First-principles data

Crystal  System  Functional  Remark  Initial-state Ga 1s binding-energy shift (relative to its element's mean in the defect-free film) [eV]  Initial-state Ga 1s binding-energy shift (relative to the same atom without the defect) [eV]
amorphous Ga-Zn mixed oxide with a molar Ga-to-Zn ratio of 2:1  Ga atom (bonded to 4 O; 3.84 Å from the defect) at interstitial H (charge -1; as a hydroxyl; nearest metals Ga at 2.4 Å, Ga at 2.6 Å, Ga at 2.9 Å, Zn at 3.0 Å and Ga at 3.1 Å)  DFT (r2SCAN)  not checked against measurements; a learned potential made the glass; metals trap two of the electrons; without the cell's charged background, about 0.2 eV higher per unit of positive charge; with the core hole its sign may differ  0.12  -0.20